Calculated properties

Sn3PbS3Se in Pmmm | r2SCAN+SOC (remark: doubtful: the cell and its end members may not have kept one structure) | energy of mixing from Pb4S3Se and Sn4S3Se in the Pmmm structure: -1.582 meV/atom